Simulation summary

WSe6ICl6 (#2)
functional: r2SCAN+D3(BJ)
cell parameter a: 6.676 angstrom
b: 7.411 angstrom
lattice parameter c: 7.999 angstrom

Zn3Cu2Ag (#123)
functional: DFT-PBEsol
volume per atom: 13.3 A^3/atom

Al3In4Sb7 (#8), neutral V(Sb) defect (site 3 of 7), relative to the pure elements, supercell of 42 atoms
functional: MACE-MPA-0 (machine-learned potential)
defect formation enthalpy ΔHf: 2.25 eV

HfY2P3 (#164)
functional: DFT-PBEsol
DOS within ~0.4 eV of EF: 0.255 states/eV per atom

ScSr2SbO6 (#87), neutral V(Sr) defect, supercell size: 30 atoms
functional: DFT-PBEsol
remark: doubtful: the moment doesn't fit the electron count, so bands are partly filled on this k-mesh
total spin magnetic moment of the cell: 0.998 Bohr magnetons
highest spin magnetic moment among all atomic sites: 0.092 Bohr magnetons

TiSnPtSe6 (P312), sheet, 2 layers
functional: HISS+SOC
calculated min. direct gap: 1.492 eV

Cd2PbSe3 (#15)
functional: DFT (LDA)
remark: doubtful: it includes the strain energy of another functional's geometry
ΔEf: -0.50 eV per atom

MgCd2ZnTe4 (C2)
functional: DFT (r2SCAN)
cell parameter a: 14.36 angstrom
b: 6.432 angstrom
lattice parameter c: 12.82 angstrom

Al2VHf3C2 (11-20) (#156), film thickness 7.9 Å
functional: DFT-PBEsol
E_surf: 2.45 J/m^2

BeCs4P2 (#166)
functional: DFT (r2SCAN)
single-crystal elastic constant C33: 34.52 GPa
single-crystal elastic constant C44: 4.94 GPa
Poisson's ratio from the Hill-averaged bulk and shear moduli: 0.306
longitudinal sound velocity vl (polycrystalline): 2.631 km s⁻¹
transverse elastic wave velocity in the polycrystal: 1.392 km s⁻¹
Debye temperature (elastic): 134.5 K

Ga3AlIn3P2As5 (#8)
functional: r2SCAN+D3(BJ)-ATM
volume per atom: 24.1 A^3/atom

wurtz-stannite ZnCu2SiS4, O(S) defect (site 2 of 3), site fraction 1/16
functional: BLYP
remark: doubtful: it includes the strain energy of another functional's geometry
substitution energy: -1.60 eV

Sr2Ba2O3 (#35)
functional: AM05
volume per atom: 28.2 A^3/atom

TaTi3C (#12), neutral V(Ta) defect, supercell size: 30 atoms
functional: DFT-PBEsol
DOS within ~0.4 eV of EF: 1.010 states/eV per atom

Y2Sb (P4/nmm), (101) surface, 11.7 Å film
functional: r2SCAN+SOC
remark: doubtful: it includes the strain energy of another functional's geometry
E_surf: 1.33 J/m^2

GaIn2Ba (010) (#38), film thickness 7.6 Å
functional: r2SCAN+SOC
remark: doubtful: it includes the strain energy of another functional's geometry
E_surf: 0.52 J/m^2

CaP2O4H4 (#15), neutral V(H) defect (site 1 of 2), relative to the pure elements, supercell of 66 atoms
functional: HSE06+D3(BJ)
remark: doubtful: it includes the strain energy of another functional's geometry
defect formation enthalpy ΔHf: 1.68 eV

LaZnPS (R-3m), (11-20) surface, 10.8 Å film
functional: SG4
ionization potential: 4.14 eV

L21 AlNi2Sc, Co(Ni) defect, site fraction 1/16
functional: hybrid DFT (HSE06)
DOS within ~0.4 eV of EF: 0.478 states/eV per atom

AgGe2As3 (#9)
functional: DFT-PBEsol
volume per atom: 23.7 A^3/atom

Mg5Si3 (I4/mcm)
functional: hybrid DFT (HSE06)
DOS within ~0.4 eV of EF: 0.226 states/eV per atom

cubic BaZrO3 (Pm-3m), H substituting for O, 1 in 24
functional: hybrid DFT (HSE06)
remark: doubtful
total spin magnetic moment of the cell: 0.250 Bohr magnetons
highest spin magnetic moment among all atomic sites: 0.037 Bohr magnetons

Al2In3N4As (11-20) (#160), film thickness 3.5 Å
functional: HSEsol
remark: doubtful: it includes the strain energy of another functional's geometry
E_surf: 0.82 J/m^2

Bi2Ca3Sb (#193), Ti(Ca) defect, x_Ti = 16.7%
functional: SOGGA
remark: doubtful
total spin magnetic moment of the cell: 0.409 Bohr magnetons
highest spin magnetic moment among all atomic sites: 0.271 Bohr magnetons

fluorite-type UN2 (111), film thickness 9.0 Å
functional: mTASK
conduction band minimum below the vacuum level: 3.85 eV

AlPtTa (#216)
functional: DFT (r2SCAN)
remark: doubtful
hole conductivity effective mass (directional harmonic mean): 0.254 m_e

Bi2SrO6 (#162), Mg(Bi) defect, site fraction 1/6
functional: hybrid DFT (HSE06)
calculated largest energy gap near the Fermi level: 2.026 eV
calculated E_gap (HOMO-LUMO): 2.026 eV
total spin magnetic moment of the cell: 3 Bohr magnetons
highest spin magnetic moment among all atomic sites: 0.480 Bohr magnetons
experiment: undoped Bi2SrO6 (P-31m): optical gap 2.0 eV (diffuse reflectance)

Ca3Pd2Sn3 (C2/m)
functional: DFT (r2SCAN)
DOS within ~0.2 eV of EF: 0.398 states/eV per atom
Hill shear modulus: 26.37 GPa
Hill Young's modulus EH: 67.47 GPa
Poisson's ratio from the Hill-averaged bulk and shear moduli: 0.279
longitudinal sound velocity vl (polycrystalline): 3.878 km s⁻¹
transverse elastic wave velocity in the polycrystal: 2.146 km s⁻¹

AuPd4Pt3 (#12), neutral Au(Pt) defect (next to 8 Pd and 4 Pt), supercell size: 32 atoms
functional: DFT (r2SCAN)
DOS within ~0.4 eV of EF: 1.409 states/eV per atom

geikielite (TiMgO3) (#148), (10-11) surface plane, film thickness 16.7 Å
functional: HISS
calculated min. direct gap: 5.966 eV
experiment: bulk TiMgO3 (geikielite, R-3): band gap 3.7 eV

Al4CuNi2 (11-20) (#160), film thickness 6.9 Å
functional: DFT (LDA)
remark: doubtful: it includes the strain energy of another functional's geometry
E_surf: 1.54 J/m^2

ordered Zr0.75Ti0.25Se3 (#8)
functional: r2SCAN+D3(BJ)
ΔEf: -1.17 eV per atom